B3LYP-D4/C-PCM run on first transition state in the aqueous cleavage of the Si-O bond of Si(OH)3-OSn(OH)3 (a cluster model of a silicate of Sn) by HF, 3 further explicit waters, etchant at 1 mol/L, associative path; at this point: Si-F forms finished: r(Si–O_leaving) = 1.688 Å, abs(ν_imag) = 214 cm⁻¹, forming Si–F bond distance = 2.254 Å, forming bond–leaving group bond angle = 81 degrees